We ran DD-PBE0 on HSE06 geometries on niobium at the tin position neighboring the tin vacancy in rutile SnO2 (charge -2, spin 1/2, about C1 symmetry, nucleus: Sn with 6 O at 2.02 to 2.07 Å, 2.06 Å from the atom with the most spin) (remark: the isotropic part lacks core polarization) and found that its isotropic ¹¹⁹Sn hyperfine coupling constant A_iso is 247 MHz and its anisotropic ¹¹⁹Sn hyperfine coupling constant b (A∥ = a + 2b) is 5.23 MHz.